Computed values

Task: estimate the r2SCAN+rVV10 result for a C atom (in CH3; bonded to 3 H, and to 2 Ir of the surface) of reacted BMe3 (split into C2H6B (on Ir) and CH3 (on Ir)) on bare Ir(111) (coverage 0.98 per nm²) (remark: other products may be lower).
Answer: minimum bond distance r_min(C–H) 1.09 Å, length of the longest carbon–hydrogen bond 1.19 Å, shortest C–Ir bond length to the surface 2.12 Å, longest adsorbate–surface C–Ir bond 2.34 Å and height h above the top non-H atom of the adsorbate-free slab 1.9 Å

Q: What does r2SCAN+rVV10 give for Ba- and O-deficient BaTiO₃ perovskite (1 V_Ba and 1 V_O in 8 formula units) (lowest arrangement found, stress-free, space group Cm) (remark: not checked against measurements)?
A: The effective coordination number of Ti is 4.8, the maximum displacement of titanium atoms from their ideal sites is 0.27 Å and the maximum displacement of oxygen atoms from their ideal sites is 0.23 Å.